Relaxed structures from a DFT study of interstitial Ar in Zn4SeS3 (P-43m)

They can include metastable forms and reference structures, such as a clean host or a free molecule. Learned potentials proposed many of the starting structures, and made any amorphous part.

A periodic cell (ArS18Se6Zn24), relaxed in HSE06 with forces of up to 0.15 eV/Å left:
49
Lattice="-5.4591 -5.4591 5.4591 -5.4591 5.4591 5.4591 -5.4591 0 -10.9182" pbc="T T T"
Zn -6.874 1.393 -6.943
Zn -9.491 4.042 -6.838
S -8.199 -2.865 -5.592
Se -5.482 -0.066 -5.582
S -8.202 2.653 -5.467
Zn -6.824 -1.577 -4.243
Zn -9.541 -4.081 -4.086
Zn -4.149 1.374 -4.142
Zn -9.388 1.219 -4.047
Ar -12.296 3.094 -3.207
S -10.926 -2.747 -2.781
S -8.023 -0.263 -2.81
S -2.797 0.053 -2.755
S -13.628 -0.017 -2.726
S -5.506 2.602 -2.689
S -10.063 1.931 -2.011
Zn -4.277 -1.402 -1.665
Zn -9.468 -1.467 -1.452
Zn -6.986 1.315 -1.397
Zn -9.393 3.977 -1.332
Zn -12.147 1.123 -1.243
S -8.179 -2.82 -0.033
Se -5.482 -0.041 -0.042
Se -10.843 -0.292 0.167
S -8.043 2.717 0.17
Zn -2.217 -0.737 0.659
Zn -6.87 -1.459 1.339
Zn -4.262 1.571 1.319
Zn -9.435 1.29 1.359
Zn -12.38 -1.555 1.484
Zn -6.843 4.148 1.474
S -10.964 2.569 2.573
S -5.433 -2.731 2.667
S -13.685 -0.051 2.696
S -8.144 -0.094 2.735
S -2.956 0.194 2.653
S -5.503 2.809 2.785
Zn -6.866 -3.989 3.97
Zn -9.56 -1.449 4.004
Zn -4.085 -1.397 4.023
Zn -12.329 1.328 4.01
Zn -6.877 1.395 4.026
S -8.423 2.735 5.187
Se -5.519 -5.437 5.392
S -8.209 -2.725 5.425
Se -10.904 -0.028 5.429
Se -5.475 0 5.445
Zn -6.874 -1.41 6.836
Zn -9.513 1.374 6.813

A periodic cell (ArS18Se6Zn24, charge -1, net moment 1 μB), relaxed in HSE06:
49
Lattice="-5.4591 -5.4591 5.4591 -5.4591 5.4591 5.4591 -5.4591 0 -10.9182" pbc="T T T"
Zn -6.875 1.407 -6.922
S -8.172 -2.831 -5.583
Se -5.474 -0.063 -5.579
Se -10.905 5.413 -5.457
S -8.173 2.685 -5.447
Zn -6.8 -1.57 -4.218
Zn -9.508 -4.088 -4.114
Zn -9.4 1.243 -4.092
Zn -4.138 1.365 -4.14
Ar -12.368 3.198 -3.25
S -10.908 -2.758 -2.785
S -8.053 -0.25 -2.83
S -2.784 0.049 -2.782
S -13.614 -0.022 -2.728
S -5.491 2.599 -2.676
S -10.115 1.983 -2.085
Zn -4.2 -1.39 -1.584
Zn -9.475 -1.465 -1.453
Zn -14.943 -1.411 -1.376
Zn -7.01 1.304 -1.409
Zn -12.164 1.174 -1.291
Zn -9.396 3.989 -1.345
S -8.184 -2.824 -0.041
Se -5.53 -0.04 -0.041
Se -10.861 -0.259 0.136
S -8.067 2.705 0.151
Zn -2.41 -0.553 0.496
Zn -4.215 1.516 1.314
Zn -6.855 -1.503 1.353
Zn -9.448 1.288 1.365
Zn -12.353 -1.534 1.5
Zn -6.85 4.105 1.482
S -10.932 2.596 2.603
S -5.44 -2.782 2.69
S -8.146 -0.123 2.7
S -13.658 -0.039 2.715
S -2.976 0.232 2.783
S -5.489 2.786 2.777
Zn -9.549 -1.434 4.02
Zn -4.087 -1.402 4.022
Zn -12.303 1.339 4.018
Zn -6.87 1.353 4.005
Zn -6.854 -4.091 4.064
S -8.411 2.607 5.164
S -8.204 -2.708 5.425
Se -10.935 -0.053 5.447
Se -5.479 -0.022 5.453
Zn -6.873 -1.415 6.844
Zn -9.503 1.356 6.798

A periodic cell (ArS18Se6Zn24, charge -2), relaxed in HSE06:
49
Lattice="-5.4591 -5.4591 5.4591 -5.4591 5.4591 5.4591 -5.4591 0 -10.9182" pbc="T T T"
Zn -6.86 1.386 -6.95
S -7.986 -2.369 -5.698
Se -5.334 0.071 -5.599
S -8.168 2.686 -5.519
Zn -6.655 -1.275 -4.085
Zn -9.467 1.414 -4.088
Zn -8.928 -2.955 -3.57
S -11.1 -2.585 -2.77
S -2.72 -0.095 -2.787
S -8.126 0.045 -2.766
S -10.885 2.727 -2.782
S -5.264 2.54 -2.702
S -13.703 0.037 -2.64
Zn -7.389 -3.786 -1.941
Zn -9.418 -1.464 -1.409
Zn -4.016 -1.445 -1.393
Zn -12.232 1.427 -1.413
Zn -6.837 1.423 -1.382
Zn -9.451 3.938 -1.389
Se -0.304 -0.084 -0.113
Se -10.845 -0.062 -0.013
Se -5.449 -0.046 -0.014
S -8.107 -2.701 0.09
S -8.188 2.582 0.106
Ar -13.936 0.269 0.642
Zn -9.378 -4.13 1.337
Zn -4.068 1.405 1.328
Zn -6.803 4.04 1.312
Zn -12.119 -1.649 1.419
Zn -6.829 -1.385 1.464
Zn -9.511 1.301 1.474
S -2.764 0.032 2.654
S -10.836 2.747 2.7
S -5.483 2.655 2.688
S -5.477 -2.723 2.791
S -8.188 -0.053 2.811
S -13.022 -0.641 3.273
Zn -6.981 -4.059 4.007
Zn -4.122 -1.285 4.001
Zn -9.639 -1.349 4.136
Zn -6.896 1.413 4.075
Zn -4.225 4.042 4.06
S -8.238 -2.689 5.433
Se -5.493 0.036 5.485
Se -10.973 0.107 5.471
S -8.256 2.644 5.505
Zn -7.007 -1.305 6.845
Zn -6.933 4.008 6.84
Zn -9.592 1.334 6.924

A periodic cell (ArS18Se6Zn24, charge +3, net moment 1 μB), relaxed in DD-RSH-CAM:
49
Lattice="-5.4591 -5.4591 5.4591 -5.4591 5.4591 5.4591 -5.4591 0 -10.9182" pbc="T T T"
Zn -6.916 1.424 -6.977
S -8.298 -2.699 -5.659
Se -5.532 0.013 -5.55
S -8.236 2.729 -5.531
Zn -9.174 0.951 -4.508
Zn -6.798 -1.626 -4.275
Zn -9.652 -3.937 -4.216
Ar -11.326 2.624 -3.083
S -8.133 -0.256 -2.909
S -10.998 -2.733 -2.81
S -5.515 2.729 -2.797
S -2.866 0.054 -2.728
Zn -6.742 1.142 -1.739
Zn -6.862 -3.958 -1.461
Zn -9.557 -1.486 -1.516
Zn -4.164 -1.399 -1.465
Zn -9.299 4.755 -1.513
Zn -12.773 0.982 -1.164
S -8.962 2.494 -1.224
S -8.266 -2.755 -0.081
Se -10.915 -0.048 -0.125
Se -5.572 -0.035 -0.032
S -8.021 2.394 0.504
Zn -1.936 -1.003 0.965
Zn -9.58 -4.035 1.331
Zn -12.317 -1.449 1.301
Zn -6.978 -1.449 1.343
Zn -4.232 1.424 1.373
Zn -6.843 4.266 1.538
Zn -9.7 1.023 1.646
S -13.521 0.251 2.399
S -5.578 -2.785 2.628
S -10.894 2.702 2.632
S -2.892 0.05 2.716
S -5.617 2.698 2.714
S -8.23 -0.197 2.847
Zn -4.255 -1.419 3.9
Zn -6.928 -4.042 4.018
Zn -6.978 1.378 4.039
Zn -4.204 3.962 4.003
Zn -9.601 -1.541 4.139
Se -11.049 -0.039 5.354
Se -5.583 -0.044 5.405
S -8.351 2.687 5.386
Se -5.516 5.439 5.4
S -8.262 -2.825 5.485
Zn -6.96 -1.448 6.814
Zn -9.666 1.353 6.789
S -8.367 -0.105 8.088

A periodic cell (ArS18Se6Zn24, charge +2), relaxed in DD-RSH-CAM with forces of up to 0.17 eV/Å left:
49
Lattice="-5.4591 -5.4591 5.4591 -5.4591 5.4591 5.4591 -5.4591 0 -10.9182" pbc="T T T"
Zn -6.965 1.476 -6.9
S -8.287 -2.738 -5.616
Se -5.566 0.106 -5.477
S -8.303 2.755 -5.468
Se -10.904 0.089 -5.331
Zn -6.785 -1.609 -4.268
Zn -9.654 -3.949 -4.169
Zn -9.162 1.216 -4.004
Ar -11.839 2.608 -3.122
S -11.008 -2.731 -2.775
S -8.008 -0.299 -2.779
S -2.79 0 -2.804
S -5.498 2.685 -2.744
Zn -4.113 -1.475 -1.594
S -9.506 2.471 -1.6
Zn -9.515 4.718 -1.591
Zn -6.805 -3.971 -1.469
Zn -9.522 -1.504 -1.482
Zn -6.65 1.108 -1.522
Zn -12.752 0.901 -1.075
S -8.19 -2.761 -0.055
S -8.101 2.336 -0.095
Se -10.91 -0.151 -0.04
Se -5.339 -0.151 0.016
Zn -2.076 -0.952 0.892
Zn -6.941 4.13 1.312
Zn -9.537 -4.008 1.355
Zn -12.349 -1.485 1.398
Zn -6.873 -1.457 1.355
Zn -9.493 1.155 1.422
Zn -4.165 1.484 1.361
S -13.542 0.242 2.479
S -10.855 2.631 2.545
S -5.679 2.687 2.625
S -5.502 -2.75 2.715
S -2.889 0.084 2.743
S -8.154 -0.136 2.768
Zn -6.897 -4.071 3.999
Zn -4.221 -1.34 4.032
Zn -4.279 3.928 3.989
Zn -9.551 -1.476 4.051
Zn -6.887 1.325 4.077
S -8.354 2.643 5.324
S -8.209 -2.767 5.434
Se -10.98 -0.031 5.358
Se -5.536 5.412 5.438
Zn -6.914 -1.4 6.809
Zn -9.642 1.365 6.827
S -8.377 -0.139 8.135

A periodic cell (ArS18Se6Zn24, charge +1, net moment 1 μB), relaxed in DD-RSH-CAM:
49
Lattice="-5.4591 -5.4591 5.4591 -5.4591 5.4591 5.4591 -5.4591 0 -10.9182" pbc="T T T"
Zn -6.869 -1.394 -9.466
Zn -6.892 1.463 -6.922
Se -5.471 0.054 -5.552
S -8.322 -2.769 -5.533
S -8.215 2.707 -5.446
Zn -7.296 -0.999 -4.505
Zn -9.612 1.439 -4.064
Zn -9.61 -4.099 -4.04
Zn -4.159 1.324 -3.923
S -10.946 -2.693 -2.758
S -2.585 0.071 -2.753
Ar -6.983 -2.954 -2.656
S -8.307 0.023 -2.718
S -11.042 2.641 -2.701
S -5.5 2.722 -2.721
Zn -6.807 1.304 -1.475
Zn -12.404 1.32 -1.379
Zn -9.635 -1.398 -1.347
Zn -3.791 -1.335 -1.258
Zn -9.658 3.829 -1.333
Zn -7.504 -4.666 -0.855
S -8.042 2.694 -0.1
Se -5.454 -0.098 -0.049
S -8.363 -2.768 0.115
Se -10.964 0.036 0.094
Zn -9.276 1.272 1.314
Zn -6.845 -1.5 1.362
Zn -12.366 -1.431 1.428
Zn -4.107 1.357 1.366
Zn -6.777 4.024 1.396
S -9.979 3.257 2.22
S -5.451 -2.759 2.695
S -13.872 -0.207 2.748
S -8.117 -0.108 2.733
S -2.753 0.013 2.723
S -5.472 2.671 2.728
Zn -9.521 -1.448 4.021
Zn -4.128 -1.386 3.978
Zn -6.807 -4.003 4.105
Zn -6.865 1.357 4.057
Zn -4.101 4.007 4.067
Se -10.885 0.012 5.407
S -8.229 -2.752 5.458
Se -5.467 -0.029 5.453
S -8.117 2.659 5.537
Se -5.489 5.416 5.461
Zn -6.903 -1.398 6.826
Zn -9.513 1.372 6.884
S -8.238 -0.07 8.198

A periodic cell (ArS18Se6Zn24), relaxed in DD-RSH-CAM with forces of up to 0.15 eV/Å left:
49
Lattice="-5.4591 -5.4591 5.4591 -5.4591 5.4591 5.4591 -5.4591 0 -10.9182" pbc="T T T"
Zn -6.874 1.398 -6.945
S -8.204 -2.872 -5.608
Se -5.485 -0.062 -5.589
S -8.206 2.652 -5.47
Zn -6.819 -1.59 -4.261
Zn -9.543 -4.078 -4.091
Zn -4.153 1.375 -4.143
Zn -9.383 1.212 -4.049
Ar -12.301 3.094 -3.208
S -10.923 -2.742 -2.782
S -8.011 -0.273 -2.82
S -13.623 -0.011 -2.726
S -2.802 0.065 -2.738
S -5.51 2.59 -2.677
S -10.057 1.929 -2.01
Zn -4.289 -1.408 -1.678
Zn -9.469 -1.457 -1.453
Zn -14.945 -1.406 -1.373
Zn -7.001 1.311 -1.392
Zn -9.388 3.981 -1.327
Zn -12.142 1.124 -1.247
Se -0.063 0.01 -0.053
S -8.182 -2.818 -0.035
Se -5.473 -0.039 -0.045
Se -10.851 -0.305 0.177
S -8.032 2.729 0.18
Zn -2.231 -0.739 0.66
Zn -6.868 -1.457 1.334
Zn -9.43 1.285 1.346
Zn -4.271 1.581 1.325
Zn -12.389 -1.566 1.495
Zn -6.837 4.167 1.488
S -10.968 2.551 2.561
S -5.423 -2.724 2.661
S -8.143 -0.096 2.734
S -13.692 -0.047 2.693
S -2.959 0.2 2.657
S -5.505 2.819 2.801
Zn -6.848 -3.986 3.971
Zn -9.56 -1.453 4.002
Zn -4.083 -1.391 4.023
Zn -12.331 1.324 4.012
Zn -6.878 1.392 4.028
S -8.429 2.732 5.178
S -8.206 -2.734 5.424
Se -10.897 -0.026 5.429
Se -5.478 0 5.448
Zn -6.877 -1.412 6.835
Zn -9.503 1.377 6.812

A periodic cell (ArS18Se6Zn24, charge -1, net moment 1 μB), relaxed in DD-RSH-CAM:
49
Lattice="-5.4591 -5.4591 5.4591 -5.4591 5.4591 5.4591 -5.4591 0 -10.9182" pbc="T T T"
Zn -6.873 1.409 -6.928
S -8.177 -2.837 -5.595
Se -5.478 -0.06 -5.586
S -8.172 2.685 -5.451
Se -10.912 5.393 -5.436
Zn -6.794 -1.581 -4.234
Zn -9.511 -4.086 -4.117
Zn -9.396 1.238 -4.097
Zn -4.145 1.37 -4.144
Ar -12.371 3.194 -3.245
S -10.905 -2.753 -2.786
S -8.044 -0.259 -2.843
S -2.787 0.062 -2.778
S -13.614 -0.017 -2.725
S -5.496 2.589 -2.664
S -10.108 1.983 -2.085
Zn -4.207 -1.388 -1.592
Zn -9.475 -1.455 -1.455
Zn -14.94 -1.407 -1.372
Zn -7.028 1.302 -1.407
Zn -12.16 1.175 -1.294
Zn -9.392 3.994 -1.34
S -8.188 -2.822 -0.044
Se -5.533 -0.039 -0.043
Se -10.869 -0.269 0.143
S -8.058 2.717 0.159
Zn -2.412 -0.563 0.505
Zn -4.223 1.524 1.309
Zn -6.854 -1.506 1.352
Zn -9.445 1.285 1.354
Zn -12.36 -1.542 1.511
Zn -6.843 4.119 1.493
S -10.931 2.586 2.597
S -5.436 -2.784 2.692
S -8.145 -0.122 2.698
S -13.663 -0.032 2.712
S -2.976 0.232 2.776
S -5.487 2.79 2.786
Zn -9.549 -1.433 4.018
Zn -4.086 -1.4 4.019
Zn -12.303 1.339 4.019
Zn -6.868 1.351 4.006
Zn -6.844 -4.094 4.07
S -8.409 2.614 5.164
S -8.199 -2.708 5.423
Se -10.931 -0.05 5.448
Se -5.48 -0.023 5.453
Zn -6.874 -1.413 6.846
Zn -9.497 1.358 6.799

A periodic cell (ArS18Se6Zn24, charge -2), relaxed in DD-RSH-CAM with forces of up to 0.13 eV/Å left:
49
Lattice="-5.4591 -5.4591 5.4591 -5.4591 5.4591 5.4591 -5.4591 0 -10.9182" pbc="T T T"
Zn -6.864 1.381 -6.955
S -7.975 -2.371 -5.708
Se -5.336 0.074 -5.6
S -8.172 2.686 -5.527
Zn -6.653 -1.283 -4.078
Zn -9.463 1.413 -4.086
Zn -8.948 -2.987 -3.603
S -11.108 -2.589 -2.778
S -2.712 -0.105 -2.78
S -8.129 0.037 -2.767
S -10.885 2.722 -2.782
S -5.257 2.53 -2.708
S -13.713 0.036 -2.635
Zn -7.376 -3.795 -1.922
Zn -9.412 -1.486 -1.417
Zn -4.013 -1.445 -1.382
Zn -12.229 1.414 -1.411
Zn -6.846 1.432 -1.39
Zn -9.457 3.931 -1.384
Se -0.297 -0.052 -0.084
Se -10.833 -0.072 -0.021
Se -5.453 -0.039 -0.019
S -8.096 -2.699 0.099
S -8.196 2.578 0.113
Ar -13.903 0.259 0.63
Zn -9.366 -4.141 1.334
Zn -4.07 1.413 1.323
Zn -6.801 4.047 1.298
Zn -12.112 -1.658 1.404
Zn -6.82 -1.376 1.469
Zn -9.515 1.289 1.483
S -2.774 0.034 2.651
S -10.831 2.742 2.71
S -5.481 2.67 2.686
S -5.478 -2.721 2.8
S -8.184 -0.055 2.821
S -13.022 -0.656 3.262
Zn -6.988 -4.053 4.01
Zn -4.126 -1.281 4.006
Zn -9.663 -1.337 4.129
Zn -6.893 1.424 4.074
Zn -4.229 4.053 4.078
S -8.251 -2.674 5.425
Se -5.495 0.041 5.489
Se -10.988 0.138 5.459
S -8.248 2.648 5.515
Zn -7.017 -1.298 6.84
Zn -9.595 1.343 6.927
Zn -6.927 4.014 6.852

A periodic cell (ArS18Se6Zn24, charge +1, net moment 1 μB), relaxed in HSE06:
49
Lattice="-5.4591 -5.4591 5.4591 -5.4591 5.4591 5.4591 -5.4591 0 -10.9182" pbc="T T T"
Zn -6.847 1.407 -6.935
Se -5.462 -0.038 -5.558
S -8.304 -2.754 -5.476
S -8.146 2.732 -5.523
Se -10.951 0.075 -5.422
Zn -6.802 -1.517 -4.194
Zn -9.272 1.272 -4.153
Zn -9.593 -4.049 -4.016
Ar -12.42 2.852 -2.953
S -10.948 -2.697 -2.761
S -8.034 -0.165 -2.778
S -2.771 0.066 -2.77
S -5.47 2.684 -2.725
S -9.961 2.216 -2.196
Zn -4.197 -1.346 -1.598
Zn -9.484 -1.419 -1.465
Zn -6.837 -4.022 -1.43
Zn -6.864 1.356 -1.413
Zn -9.269 4.189 -1.327
Zn -12.671 0.941 -0.996
S -8.186 -2.739 -0.036
Se -5.457 -0.014 -0.021
Se -0.034 0.008 -0.016
Se -10.869 -0.124 0.06
S -8.06 2.717 0.085
Zn -2.093 -0.816 0.789
Zn -9.567 -4.044 1.323
Zn -4.201 1.551 1.337
Zn -12.312 -1.473 1.438
Zn -6.884 -1.406 1.361
Zn -9.468 1.38 1.369
Zn -6.846 4.15 1.44
S -10.92 2.673 2.621
S -5.474 -2.705 2.698
S -8.19 -0.035 2.713
S -13.587 0.063 2.66
S -2.911 0.167 2.697
S -5.548 2.757 2.746
Zn -6.863 -4.01 4.011
Zn -9.538 -1.41 4.02
Zn -4.163 -1.34 4.039
Zn -6.914 1.398 4.035
Zn -4.135 3.974 4.069
S -8.39 2.749 5.258
S -8.203 -2.708 5.43
Se -10.934 -0.003 5.411
Zn -6.894 -1.381 6.843
Zn -9.594 1.416 6.813
S -8.307 -0.069 8.178

A periodic cell (ArS18Se6Zn24, charge +1, atomic moments summing to 0.7 μB), relaxed in r2SCAN with forces of up to 0.11 eV/Å left:
49
Lattice="-5.4591 -5.4591 5.4591 -5.4591 5.4591 5.4591 -5.4591 0 -10.9182" pbc="T T T"
Zn -6.873 -1.401 -9.469
Zn -6.912 1.461 -6.922
S -8.328 -2.763 -5.542
Se -5.496 0.054 -5.545
S -8.221 2.718 -5.447
Zn -7.305 -0.999 -4.509
Zn -9.611 1.439 -4.07
Zn -9.612 -4.102 -4.04
Zn -4.149 1.317 -3.931
S -10.956 -2.704 -2.755
S -8.3 0.033 -2.725
S -2.583 0.08 -2.734
S -11.027 2.651 -2.702
S -5.485 2.708 -2.72
Ar -6.998 -2.952 -2.646
Zn -6.8 1.305 -1.473
Zn -9.634 -1.399 -1.356
Zn -12.398 1.335 -1.386
Zn -3.794 -1.345 -1.27
Zn -9.655 3.841 -1.326
Zn -7.507 -4.669 -0.843
S -8.045 2.685 -0.107
Se -5.447 -0.103 -0.047
S -8.363 -2.767 0.122
Se -10.963 0.029 0.088
Zn -9.272 1.273 1.319
Zn -6.844 -1.501 1.374
Zn -12.358 -1.441 1.437
Zn -4.104 1.358 1.367
Zn -6.788 4.026 1.4
S -9.958 3.212 2.251
S -5.437 -2.754 2.696
S -8.122 -0.105 2.728
S -2.757 0.009 2.712
S -5.472 2.676 2.724
S -13.862 -0.21 2.758
Zn -9.514 -1.448 4.021
Zn -4.132 -1.373 3.978
Zn -6.87 1.361 4.044
Zn -6.797 -3.992 4.101
Zn -4.099 4.009 4.062
Se -10.891 -0.004 5.415
Se -5.484 -0.019 5.448
S -8.221 -2.751 5.457
S -8.117 2.664 5.524
Se -5.492 5.416 5.46
Zn -6.909 -1.395 6.829
Zn -9.508 1.377 6.873
S -8.238 -0.058 8.197

A periodic cell (ArS18Se6Zn24, charge +1, net moment 1 μB), relaxed in DD-RSH-CAM:
49
Lattice="-5.4591 -5.4591 5.4591 -5.4591 5.4591 5.4591 -5.4591 0 -10.9182" pbc="T T T"
Zn -6.888 1.439 -6.931
Se -5.49 -0.017 -5.575
S -8.253 -2.792 -5.518
S -8.194 2.726 -5.462
Se -10.961 0.058 -5.412
Zn -6.833 -1.503 -4.215
Zn -9.594 -4.057 -4.05
Zn -9.327 1.243 -4.096
Ar -12.437 3.029 -3.06
S -8.036 -0.155 -2.754
S -2.78 0.071 -2.766
S -10.936 -2.698 -2.749
S -5.446 2.655 -2.713
S -10.191 2.12 -2.111
Zn -4.238 -1.383 -1.66
Zn -9.454 -1.461 -1.448
Zn -6.821 1.333 -1.403
Zn -9.33 4.122 -1.305
Zn -12.366 1.058 -1.1
S -8.148 -2.781 -0.044
Se -5.412 -0.026 -0.011
Se -0.087 0.004 0
Se -10.812 -0.219 0.133
S -8.062 2.69 0.064
Zn -2.247 -0.72 0.717
Zn -9.566 -4.051 1.302
Zn -6.848 -1.421 1.344
Zn -9.421 1.331 1.38
Zn -4.247 1.623 1.353
Zn -6.871 4.171 1.419
Zn -12.335 -1.504 1.48
S -10.948 2.631 2.56
S -5.446 -2.709 2.694
S -13.65 0.007 2.674
S -8.127 -0.046 2.731
S -2.968 0.222 2.708
S -5.563 2.833 2.768
Zn -6.86 -3.988 3.993
Zn -9.515 -1.41 4.012
Zn -12.286 1.377 4.002
Zn -6.889 1.427 4.048
Zn -4.143 -1.346 4.06
Zn -4.113 4.042 4.096
S -8.417 2.753 5.225
S -8.196 -2.705 5.439
Se -10.901 -0.012 5.418
Zn -9.546 1.398 6.826
Zn -6.892 -1.384 6.868
S -8.227 -0.017 8.217
